Formula, Symmetry, System, Method, Work function [eV]
intermetallic Mn₃Pt, P6₃/mmc, (0001) surface plane, DFT-r2SCAN, 4.54
hafnium titanium oxide (HfTi₂O), Cmmm, (100) surface plane, DFT-r2SCAN, 4.00
intermetallic Mg₂Pd₂Ga, Immm, (001) surface plane, DFT-r2SCAN, 3.26
SrPd5, P6/mmm, (21-30) surface, DFT (LDA), 4.22
MnRu3, P63/mmc, (0001) surface, DFT-r2SCAN, 4.80
Nb₂GeC MAX phase, P6₃/mmc, (101̄0) surface plane, DFT-r2SCAN, 4.05
As1 Te2 Ti2, R3̄m, (0001) surface plane, DFT-PBEsol, 4.95
AuCu3-type YIn₃, Pm3̄m, (211) surface plane, DFT-r2SCAN, 3.80
intermetallic Ni₅Pd₂, Ibam, (010) surface plane, DFT-r2SCAN, 4.68
titanium tin oxide (Ti₅Sn₃O), P6₃/mcm, (112̄2) surface plane, DFT-r2SCAN, 4.01
titanium gallium antimonide (Ti₁₀Ga₃Sb₃), P6̄2m, (101̄0) surface plane, DFT-r2SCAN, 4.40
tantalum niobium boride (Ta₂NbB₂), P4/mbm, (111) surface plane, DFT-r2SCAN, 4.51